Simulation summary

CuIn6Sb2 (copper indium antimonide) (P-62m), P-62m order with 50% unlike pairs by GGA-PBEsol -> N(E) within ~0.4 eV of E_F 0.435 states/eV per atom
TiZr3S4Se4 (P3m1) by r²SCAN (remark: doubtful: it includes the strain energy of another functional's geometry) -> enthalpy of formation -1.43 eV per atom
W-Ni compound WNi3 (P63/mmc), +3.6% biaxial strain in the (11-20) plane, other dimensions held by r²SCAN -> spectral reflectance at 589 nm 67.60 %, index of refraction n for 589 nm light 4.421, Im(ñ) at 589 nm 5.019, index of refraction n for 193 nm light 1.016, Im(ñ) at 193 nm 2.094
Rn (P63/mmc) by r²SCAN+D3(BJ) -> bulk modulus 3 GPa